clean (110)-oriented InP surface, surface In atom (bonded to 3 P, and to N of the adsorbate; 0.5 Å below the adsorbate-free surface's top heavy atom) beside intact adsorbed NH3, coverage 0.68 × 10¹⁴ cm⁻²
functional: r²SCAN+rVV10
bond length In-P: 2.54 Å
bond length In-N (to the adsorbate): 2.33 Å